Calculated properties

We ran r²SCAN on AgPdO2 in No. 47 and found that its electron-phonon interaction constant lambda is 0.403 and its electronic MFP λ_e (T = 300 K) is 5.039 nm.

When In6NP2As3 in No. 156 is calculated with GFN1-xTB (tight binding), the lowest optical phonon frequency at Γ (imaginary shown as negative) is 11.62 cm-1.

When Ir3Co in No. 221 (at the lattice parameters of Ir3Rh) is calculated with r²SCAN, the average nearest-neighbor distance is 2.710 Å and the average of the 12 shortest interatomic distances from the Co site is 2.710 Å.

We ran HISS on Cs3LaSc2S6 in No. 8 and found that its Voigt–Reuss–Hill shear modulus is 25.25 GPa, its modulus of elasticity (Hill average) is 64.18 GPa, its highest phonon frequency at q = 0 for the cell used in the calculation is 303.6 cm-1, its energy relative to the composition-weighted average of CsScS2 and CsLaS2 in their R3m forms is 22.71 meV per atom, its Hill-averaged Poisson ratio is 0.271 and its longitudinal wave velocity of the polycrystalline aggregate is 4.448 km s⁻¹.